Simulation summary

- clean W(110) surface, reaction Hf(MeCp)2Me2 → C14H19Hf* + H* (by C-H scission; Hf(MeCp)2Me2 = dimethylbis(methylcyclopentadienyl)hafnium) at a full inhibitor layer of acetylacetone (enol) (bound by Hacac → C5H7O2* + ½ H2; 2.7 per nm²), less one molecule per cell,, supercell area of 1.48 nm²: r2SCAN+rVV10 length of the reacting C–H bond in the transition-state structure 1.41 Å, length of the reacting H–W bond in the transition-state structure 1.80 Å, length of the reacting C–W bond in the transition-state structure 2.32 Å
- clean Ru(0001) surface, reaction Ru(acac)3 → C15H20O6Ru* + H* (by C-H scission; Ru(acac)3 = tris(acetylacetonato)ruthenium) at a full inhibitor layer of aniline (bound by aniline → C6H6N* + ½ H2; 1.9 per nm²), supercell area of 1.57 nm²: r2SCAN+rVV10 length of the reacting C–H bond in the transition-state structure 1.42 Å, length of the reacting H–Ru bond in the transition-state structure 1.72 Å, length of the reacting C–Ru bond in the transition-state structure 2.26 Å